Formula, Symmetry, Case, Theory, Remark, Result
tetragonal zirconium(IV) oxide, -, "iridium at the zirconium position, each chemical potential set to the energy per atom of the pure element", rev-vdW-DF2 with HSE06 band edges, not checked against measurements, formation energy with Fermi level in mid gap 10.11 eV; most stable charge with Fermi level in mid gap 0.00 e
gaseous germanium tetrafluoride (GeF4), -, "F atom (bonded to Ge; one of 4 alike), free gas-phase molecule", r2SCAN+rVV10, -, bond length F-Ge 1.69 Å
the aqueous equilibrium [Cu(H2O)4]⁺ + CN⁻ ⇌ [Cu(CN)(H2O)3] + H2O, -, "ligand, in any protonation state: cyanide", ωB97M-V/SMD//B3LYP-D4 with 12 explicit outer waters plus a DLPNO-CCSD(T) correction found without them, the same calculation in ωB97M-V/SMD missed its lab check; the method's mean absolute error on like measurements is 2.3 log units, log10 of the binding constant at 25 °C 15.9
cubic trihafnium tetranitride, -, -, rev-vdW-DF2, not checked against measurements, harmonic enthalpy of formation at 298 K (from solid Hf and N2 gas at 1 bar) -1.718 eV/atom
pre-reactive complex in the gas-phase insertion reaction of RhCl(CO)2 with SiF2 to give Rh(SiClF2)(CO)2, -, 2S+1 = 1, r2SCAN-D4//ωB97X-D3(BJ), not checked against measurements, enthalpy at 298 K relative to the separated reactants -164.7 kJ/mol
the reaction Hf(N(CH3)2)2* + H* → Hf(N(CH3)2)* + HN(CH3)2* on Si-terminated HfSi(210) (axes b < c < a), -, -, harmonic transition-state theory on optB88-vdW//rev-vdW-DF2, the same calculation in rev-vdW-DF2 missed its lab check on barriers; no saddle was found on the path, "log10 of the backward rate constant in s⁻¹ (300 °C, per site at unit coverages) 8.6"
amorphous In-Zn oxide (In:Zn = 1:1), -, "O atom (neighbours Zn at 1.95 Å (which has 4 O), Zn at 1.97 Å (4 O), In at 2.10 Å (6 O), In at 2.38 Å (6 O); 2.36 Å from the defect) at interstitial H (charge 0; as H on metal; nearest metals Zn at 1.7 Å, Zn at 1.8 Å, In at 3.0 Å, In at 3.1 Å and Zn at 3.2 Å)", r²SCAN, a learned potential made the glass; the structure isn't a minimum in HSE06; this form is never the stable one in HSE06, isotropic ¹⁷O hyperfine coupling -36.0 MHz; principal ¹⁷O hyperfine value (smallest in size) -13.0 MHz; principal ¹⁷O hyperfine value (middle in size) -13.1 MHz; principal ¹⁷O hyperfine value (largest in size) -81.9 MHz
vanadium–zirconium neutral-atom pair in isolation, -, "lowest-energy state found, ratio of the interatomic potential to the unscreened nuclear repulsion", scalar-relativistic r2SCAN, not checked against measurements, screening function (0.6 Å apart) 0.0400; screening function (0.7 Å apart) 0.0275; screening function (0.8 Å apart) 0.0183
aqueous [CoCl4(OH)]²⁻, -, "trigonal bipyramidal, quintet", B3LYP-D4/C-PCM with no outer waters, -, shortest bond length from Co to Cl 2.284 Å; longest bond length from Co to Cl 2.531 Å; bond length from Co to hydroxide 1.851 Å
an isolated pair of neutral Fe and Ge atoms, -, "lowest electronic state found, relative to the separate atoms", scalar-relativistic MP2, "not checked against measurements; far from CCSD(T), as second order isn't enough", interaction energy (1.4 Å apart) 11.78 eV
gaseous RuI(CO)4, -, name: tetracarbonyliodoruthenium, ωB97M-V//ωB97X-D3(BJ), -, change in the cation's energy on relaxing from the neutral's geometry -0.29 eV; change in the anion's energy on relaxing from the neutral's geometry -0.46 eV
clean Ru(0001), -, "methoxytrimethylsilane adsorbed, 1.01 nm² supercell", transition-state theory on optB88-vdW//r2SCAN+rVV10, not checked against measurements, Arrhenius activation energy of molecular desorption (250 °C) 0.76 eV; log10 of the rate constant of molecular desorption in s⁻¹ (150 °C) 8.9; log10 of the rate constant of molecular desorption in s⁻¹ (250 °C) 10.7; log10 of the rate constant of molecular desorption in s⁻¹ (350 °C) 11.8; log10 of the rate constant of molecular desorption in s⁻¹ (450 °C) 12.6
clean Pt(111), -, "O atom (bonded to 3 Pt of the surface) of the adsorbed product of the step MoO2Cl2 → MoOCl2* + O*, adsorption density 0.94 nm⁻²", r2SCAN on r2SCAN+rVV10 geometries, the program warned about the relaxation's electronic state; the product may have lower forms, "Bader charge of O (ground state) -0.71 e; Bader charge of O (with the core hole, counting its charge) -0.60 e; adsorbate's gain of Bader electrons with the core hole (which overstates the charge transfer) 0.90"
an intermediate of the gas-phase ligand exchange Ir(acac)(CO)2 + BCl3 → IrCl(CO)2 + BCl2OC(CH3)(CHC(CH3)(O)), -, "singlet, with both the old and the new bonds; acac: acetylacetonate", ωB97X-D3(BJ), -, entropy at 298 K and 1 bar relative to the separated reactants -163.2 J/(mol K); total Hirshfeld charge on the first reactant's atoms 0.23 e
gaseous TiCpH2, -, name: (cyclopentadienyl)dihydridotitanium, B2GP-PLYP-D3(BJ)//ωB97X-D3(BJ), not checked against measurements, vertical ionization energy 7.36 eV; adiabatic ionization energy (the cation is rearranged) 6.34 eV; vertical electron affinity 0.53 eV; adiabatic electron affinity 0.81 eV; anion vertical detachment energy 0.97 eV
gas-phase dissociation GeCl(OMe)⁺ → Ge(OMe) + Cl⁺, -, -, ωB97M-V//ωB97X-D3(BJ), not checked against measurements, dissociation energy at 0 K 7.61 eV
InGaZnO4 (indium gallium zinc oxide), "P2/m, monoclinic", "complex of lithium at the zinc position and magnesium at the zinc position, ordered rows of gallium and zinc, defect charge -1", r²SCAN, "such values missed their lab check, which had only other elements", "initial-state Ga 2p binding-energy shift from the perfect crystal (mean over 2 atoms 2.8 Å from the defect's centre, the lower in value of 2 sorts there) -0.50 eV; initial-state Ga 2p binding-energy shift from the perfect crystal (mean over 2 atoms 2.8 Å from the defect's centre, the higher in value of 2 sorts there) -0.36 eV; initial-state Zn 2p binding-energy shift from the perfect crystal (mean over 2 atoms 3.6 Å from the defect's centre) -0.34 eV"
the reaction PF2* → PF* + F* on Al/Ir-terminated IrAl(110), -, -, rev-vdW-DF2, not checked against measurements; an adsorbate has partly split, reaction energy (each species adsorbed separately) 0.19 eV
clean (-111)-oriented slab of monoclinic HfO2, -, "reaction Hf(CF3COO)2* + CF3COOH(g) → Hf(CF3COO)3* + H* (on O) at a top Hf atom (originally bonded to 6 O), 1.31 nm² surface cell", HSE06-D3(BJ)//r2SCAN+rVV10, not checked against measurements; a state may be metastable, reaction energy of the ligand's uptake -2.10 eV
interstitial H near the interface of amorphous SiO2 on amorphous InGaZnO4, -, "0.9 Å into the amorphous InGaZnO4 from interface 1, bonded to 1 O at charge +1, bonded to 2 Ga at charge -1", HSE, one site in one model; one charge is only metastable; this method missed its lab check; includes rebonding, mass-weighted displacement ΔQ between the charge states (+1/-1) 20.0 amu^½ Å
elementary step N2H4* + F* ⟶ NH2NH* + HF* on F-precovered Mo(110) at 7.1 F per nm², -, surface cell area 1.12 nm², harmonic transition-state theory on r2SCAN+rVV10//rev-vdW-DF2, "the same calculation in rev-vdW-DF2 missed its lab check on clean surfaces' barriers; the layer rearranges into a higher form than its reference, and a lower one may exist", "log10 of the forward rate constant in s⁻¹ (200 °C, per site at unit coverages) 5.7; log10 of the forward rate constant in s⁻¹ (300 °C, per site at unit coverages) 6.9; log10 of the forward rate constant in s⁻¹ (400 °C, per site at unit coverages) 7.8"
gas-phase reaction GaH3(NH2Me) → GaH3 + MeNH2, -, -, a collision-limit estimate on ωB97M(2)//PBE0-D3(BJ), not checked against measurements, log10 of an upper bound on the high-pressure rate constant in s⁻¹ (200 °C) 6.1; log10 of an upper bound on the high-pressure rate constant in s⁻¹ (300 °C) 8.0; log10 of an upper bound on the high-pressure rate constant in s⁻¹ (400 °C) 9.3
hydroxylated α-Al2O3(0001) slab bearing 15.3 bridging OH per square nanometer of surface, -, "band of the Hf-O stretch of O bonded to two Al and Hf (mixed with the skeletal bend at Al bonded to six O; Al-O stretch of O bonded to two Al and Hf; one mode per cell) at the reacting site after the step O-H* + HfI4 → O-HfI3* + HI, cell area 1.4 nm²", r2SCAN+rVV10, such values missed their lab check in r2SCAN+rVV10; the product may have lower forms, harmonic wavenumber 771 cm-1; harmonic wavenumber with D in place of H 769 cm-1
adsorbed C2H4 on Al-terminated θ-CuAl2(001), -, -, optB88-vdW//rev-vdW-DF2, the same calculation in rev-vdW-DF2 missed its lab check on binding energies, harmonic free energy of adsorption at 10 Pa (200 °C) -0.02 eV; harmonic free energy of adsorption at 10 Pa (300 °C) 0.23 eV; harmonic free energy of adsorption at 10 Pa (400 °C) 0.48 eV